Calculated properties

optB88-vdW//rev-vdW-DF2 run on the reaction CH3CH* → CH3C* + H* on W(110) (remark: the same calculation in rev-vdW-DF2 missed its lab check) finished: activation barrier relative to the adsorbed reactant = 0.12 eV
optB88-vdW//rev-vdW-DF2 run on the reaction CCHCHCHCCHCH2CO* → CH2CHCCHCHCHC* + CO* on Rh(111) (remark: the same calculation in rev-vdW-DF2 missed its lab check) finished: activation barrier relative to the adsorbed reactant = 0.86 eV